Calculated properties

formula & symmetry & method & remark & magnetic moment [μB/atom] \\
\hline
hexagonal Mg$_{35}$ThB$_{72}$ & No. 191 & r²SCAN & - & 0.00 \\
triclinic K$_3$S$_2$H$_3$Se & No. 2 & r²SCAN & - & 0.00 \\
orthorhombic Ir$_2$Ta & No. 62 & DFT-LDA & - & 0.00 \\
tetragonal GeSi$_4$ & No. 92 & r2SCAN+rVV10 & - & 0.00 \\
CoF2 & Fm-3m & r2SCAN+U & - & 0.00 \\
Ag5Al25Se2S38 & C2 & HSE & - & 0.00 \\
orthorhombic Y$_2$GeO$_4$S & No. 57 & HSE & - & 0.00 \\
tetragonal BeMgSe$_2$ & No. 122 & r²SCAN & - & 0.00 \\
orthorhombic AlCo$_2$La & No. 51 & r²SCAN & the magnetic order is undecided & 0.00 \\
triclinic V$_5$TaAl$_4$Ga$_3$Zn$_{10}$CuN$_{24}$ & No. 1 & r²SCAN & - & 0.00 \\
LaFe4P2 & P42/mnm & r²SCAN & - & 1.51 \\
orthorhombic stannous phosphite & No. 64 & r²SCAN & - & 0.00 \\
NbV2S4 & P21/m & r²SCAN & - & 0.00 \\
trigonal ScBr$_2$ & No. 164 & r2SCAN+D4 & - & 0.00 \\
triclinic BiTa$_6$O$_{30}$As$_5$ & No. 1 & r2SCAN+rVV10 & - & 0.00 \\
CaBiReO6 & P21 & r²SCAN & - & 0.00 \\
tetragonal Ga$_3$Mn & No. 136 & r²SCAN & - & 0.00 \\
rhombohedral TcHg$_8$Mg$_7$Se$_8$S$_8$ & No. 160 & r²SCAN & - & 0.00 \\
tetragonal Be$_2$AsI & No. 122 & r²SCAN & - & 0.00 \\
triclinic Hg$_{10}$GdLiSe$_4$S$_8$ & No. 1 & r2SCAN+rVV10 & the magnetic order is undecided & 0.29 \\
rhombohedral scandium zirconate & No. 148 & HSE & - & 0.00 \\
rhombohedral Ge$_9$As & No. 160 & r2SCAN+rVV10 & - & 0.00 \\
beta-PbO & Pbcm & vdW-DF3-opt2 & - & 0.00 \\
Pb8Ti15TcO39N & Cm & r2SCANh & - & 0.00 \\
rhombohedral TaRa$_3$CsO$_6$ & No. 167 & r²SCAN & - & 0.00 \\
triclinic Ti$_2$CuCs$_3$O$_6$ & No. 1 & r²SCAN & - & 0.00 \\
orthorhombic TaRuO$_4$ & No. 18 & r²SCAN & - & 0.00 \\
tetragonal ZrZnCaF$_8$ & No. 82 & HSE & - & 0.00 \\
tetragonal Hg$_3$Y$_2$Na$_2$ & No. 139 & r2SCAN+rVV10 & - & 0.00 \\
tetragonal TaHfAlO$_6$ & No. 102 & HSE & - & 0.00 \\
tetragonal TaSr$_2$O$_4$ & No. 139 & r²SCAN & - & 0.00 \\
monoclinic In$_{32}$Te$_{15}$S$_{31}$Cl$_2$ & No. 8 & r²SCAN & - & 0.00 \\